RbNaHgF₆ (P312) by r²SCAN -> electron density of states mass 12 m_e, effective density of conduction states at 300 K 9.9e+20 per cm³, distance to the next conduction band of its spin 0.00 eV, distance to the conduction bottom of the other spin 4.30 eV, hole mass 33 m_e, hole density of states mass 18 m_e
NbAu (Cmme) by r²SCAN -> states at the Fermi level 0.63 per eV per atom